In the lab, ZnTe (phase not stated) shows an ionisation energy of 5.76 eV (photothreshold). Within r2SCAN+rVV10, the (10-10) surface plane of hexagonal zinc telluride (#186) (ZnTe termination above ZnTe, from the bulk band edges) is found to have an ionisation energy of 5.35 eV.
Within r2SCAN, the (10-1) surface plane of monoclinic silver sulfocyanide (S termination above C, from the bulk band edges) is found to have an ionisation energy of 5.94 eV.
Within r2SCAN, the (110) surface of SnB4O7 (Pmn21) (ending in O over Sn, from the bulk band edges) is found to have an ionisation energy of 6.45 eV.
The (11-22) surface plane of Ba(ClO4)2·3H2O (#176) (O termination above half a layer of H and 2 O, from the bulk band edges) was studied in HSE06, where its ionisation energy equals 9.08 eV.
Within HSE06, the (10-10) surface plane of SrNi2F6 (#162) (half a layer of SrF2 termination above Ni, from the bulk band edges) is found to have an ionisation energy of 7.65 eV.
Within r2SCAN+rVV10, the (010) surface plane of BaAl2Se4 (#66) (half a layer of Ba termination above Se, from the bulk band edges) is found to have an ionisation energy of 4.37 eV.
The (10-10) surface plane of BaCu2GeS4 (#152) (S termination above S and BaCu, from the bulk band edges) was studied in r2SCAN, where its ionisation energy equals 4.61 eV.
The (011) surface plane of Li3Sr2NbN4 (#58) (Li termination above Li and N, from the bulk band edges) was studied in r2SCAN, where its ionisation energy equals 3.02 eV.
The (100) surface of In4Te3 (Pnnm) (ending in In over InTe3, from the bulk band edges) was studied in HSE06, where its ionisation energy equals 5.19 eV.
The (100) surface plane of SrCaYBiO6 (#2) (O termination above O and O, from the bulk band edges) was studied in HSE06, where its ionisation energy equals 6.89 eV.
Within HSE06, the (10-10) surface of SrMg2N2 (P-3m1) (ending in half a plane of Sr over MgN, from the bulk band edges) is found to have an ionisation energy of 2.47 eV.
The (001) surface plane of AuGeP (#5) (Ge termination above Au, from the bulk band edges) was studied in r2SCAN, where its ionisation energy equals 4.68 eV.
The (101) surface plane of Ca2Ru2O7 (#46) (half a layer of O termination above O and 2 O, from the bulk band edges) was studied in r2SCAN, where its ionisation energy equals 5.57 eV.
The (001) surface of NaMo6Cl13 (P-1) (ending in Cl over Cl and Cl, from the bulk band edges) was studied in HSE06, where its ionisation energy equals 6.61 eV.
The (012) surface of K2(OH)Br (P21/m) (ending in KHBr over O, from the bulk band edges) was studied in HSE06, where its ionisation energy equals 6.12 eV.
Within r2SCAN+U+rVV10, the (01-1) surface plane of MnSeO4·5H2O (#2) (H (out of OH2) termination above H, O, OH (out of O2H), H, O (out of O2H), O, SeH2, OH (out of OH2) and H, from the bulk band edges) is found to have an ionisation energy of 5.62 eV.
Within HSE06, the (132) surface of ZnBe2S3 (Fdd2) (ending in ZnBe2S3 over ZnBe2S3, from the bulk band edges) is found to have an ionisation energy of 6.95 eV.
The (010) surface plane of SrLaGaS4 (#11) (S termination above SrLaGaS2, from the bulk band edges) was studied in HSE06, where its ionisation energy equals 6.31 eV.
The (010) surface plane of Sr2YInS5 (#36) (S termination above In, from the bulk band edges) was studied in r2SCAN, where its ionisation energy equals 6.42 eV.
Within r2SCAN+U, the (101) surface plane of Sr2MnGe2O7 melilite (O (out of GeO2) termination above Sr, O, GeO (out of GeO2) and O, from the bulk band edges) is found to have an ionisation energy of 4.88 eV.
Within r2SCAN+rVV10, the (110) surface plane of AgInSeS (#9) (S termination above In, S and In, from the bulk band edges) is found to have an ionisation energy of 5.98 eV.
Within r2SCAN, the (010) surface plane of CaGe2O5 (#55) (half a layer of Ge2O2 termination above O, from the bulk band edges) is found to have an ionisation energy of 8.37 eV.
Within HSE06, the (0001) surface plane of SiH (#164) (H termination above Si, from the bulk band edges) is found to have an ionisation energy of 5.57 eV.
The (010) surface plane of KNiPO4·H2O (#31) (K termination above O, from the bulk band edges) was studied in HSE06, where its ionisation energy equals 5.48 eV.
The (010) surface plane of BiIn2IrO8 (#65) (2 O termination above BiIn2IrO4, from the bulk band edges) was studied in HSE06, where its ionisation energy equals 7.78 eV.
The (11-1) surface plane of AgAlSeS (#9) (Se termination above Al, from the bulk band edges) was studied in r2SCAN, where its ionisation energy equals 6.23 eV.
Within HSE06, the (11-1) surface of Zn2Si2SbAs3 (C2) (ending in ZnSiSbAs over ZnAs, from the bulk band edges) is found to have an ionisation energy of 5.20 eV.
The (100) surface plane of Rb3Tm2Cu4Br13 (#201) (Br (out of Rb3Br5) termination above 2 Cu, from the bulk band edges) was studied in HSE06 (remark: 4f levels left out), where its ionisation energy equals 6.69 eV.
The (010) surface plane of Ni3Sn(PO4)4 (#6) (O termination above O and NiSnP2O4, from the bulk band edges) was studied in HSE06, where its ionisation energy equals 8.44 eV.
The (001) surface of K2Ca(SO4)2·H2O (P21/m) (ending in O over O and S, from the bulk band edges) was studied in r2SCAN, where its ionisation energy equals 7.13 eV.
Within HSE06, the (10-10) surface of RbCd(CO3)F (P-6m2) (ending in CdF over O, from the bulk band edges) is found to have an ionisation energy of 7.32 eV.
When CuSbS2 (Pnma) is measured, the ionisation energy is 4.98 eV (thermally treated, after in vacuo surface cleaning, residual Na and oxide, XPS). The (010) surface plane of chalcostibite copper antimony disulphide (CuSbS2 termination above CuSbS2, from the bulk band edges) was studied in r2SCAN+rVV10, where its ionisation energy equals 5.12 eV.